Computed values

DFT (r2SCAN) predicts that Y$_{4}$In$_{3}$ intermetallic [R$\bar{3}$, rhombohedral] has a shortest Y–In bond length of 3.18 Å and an Y–Y nearest-neighbor distance of 3.31 Å.

r2SCAN+rVV10 predicts that SrPbSnBr$_{6}$ (strontium lead tin bromide) [P4$_{2}$nm, tetragonal] has a shortest Sn–Br bond length of 2.96 Å, a shortest Pb–Br bond length of 3.01 Å and a shortest Sr–Br bond length of 3.01 Å.

DFT (r2SCAN) gives VNiGa [P-62m] a shortest Ni–Ga bond length of 2.44 Å and a shortest V–Ni bond length of 2.59 Å.

DFT (r2SCAN) predicts that Ti$_{6}$In$_{2}$N (titanium indium nitride) [I4/mmm, tetragonal] has a shortest Ti–N bond length of 2.12 Å and a shortest Ti–In bond length of 2.91 Å.

DFT (r2SCAN) predicts that Sc$_{6}$RhGa$_{5}$ intermetallic [Cmmm, orthorhombic] has a shortest Sc–Rh bond length of 2.83 Å and a shortest Sc–Ga bond length of 2.84 Å.

DFT (r2SCAN) gives HoCu2In [Fm-3m] a shortest Cu–In bond length of 2.84 Å and a shortest Ho–Cu bond length of 2.84 Å.

r2SCAN+U gives CuMnGaO$_{4}$ (copper manganese gallium oxide) [P4$_{1}$22, tetragonal] a shortest Mn–O bond length of 1.96 Å, a shortest Cu–O bond length of 1.98 Å and a shortest Ga–O bond length of 1.98 Å.

DFT (r2SCAN) predicts that BaAg$_{2}$Ga$_{5}$ intermetallic [Immm, orthorhombic] has a shortest Ag–Ga bond length of 2.57 Å and a shortest Ba–Ag bond length of 3.46 Å.